First-principles data

We ran r2SCAN+rVV10 on a single Ni adatom on monolayer MoS2 under 1.5% of biaxial tension and found that its distance to the nearest S atom (at its lowest site) is 2.11 Å, its height above the clean surface's outermost atom (at its lowest site) is 0.94 Å, its Bader charge (at its lowest site) is 0.42 e and its magnitude of its Hirshfeld spin moment (at its lowest site) is 0.00 μB.